Calculated properties

At the TM level, orthorhombic Fe₃PtNi₂ [Pmma] shows a total magnetic moment per atom of 1.62 Bohr magnetons per atom.

According to rev-vdW-DF2, rhombohedral Cu₂MoCl₆ [R3] has a total magnetic moment per atom of 0.22 Bohr magnetons per atom.

At the OFR2 level, cubic BaSrCaRuO₆ [F4̄3m] (remark: not the ground state) shows a total magnetic moment per atom of 0.20 Bohr magnetons per atom.

At the SCAN level, tetragonal IrCoAl₂ [P4/mmm] shows a total magnetic moment per atom of 0.11 Bohr magnetons per atom.

According to v2-sregTM, cubic K₃MoTe₄ [I4̄3m] has a total magnetic moment per atom of 0.12 Bohr magnetons per atom.

According to r2SCAN meta-GGA, Ti5Co3 [P4/mmm] (at 6 GPa) has a total magnetic moment per atom of 0.23 Bohr magnetons per atom.

According to GGA-PBEsol, triclinic AgMnO₂ [P1̄] has a total magnetic moment per atom of 0.00 Bohr magnetons per atom.

At the r2SCAN+SOC level, tetragonal RuCo₂Ir₂ZnGa₂ [P4mm] shows a total magnetic moment per atom of 0.58 Bohr magnetons per atom.